Computed values

We ran ωB97M-V//ωB97X-D3(BJ) on gaseous SiCl2(OSiMe3) (name: dichloro(trimethylsiloxo)silicon) and found that its E(cation//cation) − E(cation//neutral) is -1.67 eV and its ΔE for anion relaxation from the neutral equilibrium structure is -1.15 eV.